Formula  Symmetry  System  Method  Remark  Result
monoclinic ZrO2  P21/c  interstitial F next to interstitial H, charge +1, spin 1/2, about C1 symmetry, nucleus: Zr with 7 O at 2.06 to 2.33 Å and 1 F at 2.25 Å, 2.23 Å from the atom with the most spin  HSE06  -  quadrupolar coupling constant of ⁹¹Zr 27.8 MHz; quadrupolar asymmetry parameter η_Q 0.25; net unpaired spin inside the atomic Voronoi polyhedron -0.003 electrons; l = 0 projected spin population in the atom's PAW sphere -0.001 electrons; integrated d spin density inside the atomic PAW sphere -0.003 electrons
HZO  Pc  F_{O}–H_{i} center, polar orthorhombic phase, Hf and Zr in alternate (001) planes, charge -1, spin 1/2, on the O site with 1 Hf and 2 Zr at a mean 2.11 Å, about C1 symmetry, nucleus: Zr with 1 H at 2.04 Å, 6 O at 2.06 to 2.55 Å and 1 F at 2.50 Å, 3.51 Å from the atom with the most spin  DD-PBE0 on HSE06 geometries  not checked against measurements; this charge is never the stable one  quadrupolar coupling constant of ⁹¹Zr 32.0 MHz
zirconium silicate  I41/amd  Va_{Zr}, charge -3, spin 1/2, about Cs symmetry, nucleus: Zr with 8 O at 1.97 to 2.38 Å, 2.37 Å from the atom with the most spin  DD-PBE0 on HSE06 geometries  this charge is never the stable one; the state is in doubt  quadrupolar coupling constant of ⁹¹Zr -45.7 MHz; net unpaired spin inside the atomic Voronoi polyhedron -0.009 electrons
low quartz (silica)  -  Zr_{Si}–Va_{O} center, charge -1, spin 1/2, about C1 symmetry, nucleus: Zr with 3 O at 1.98 to 2.01 Å, part of the defect and with the most spin  HSE06  not checked against measurements  quadrupolar coupling constant of ⁹¹Zr 39.2 MHz; quadrupolar asymmetry parameter η_Q 0.76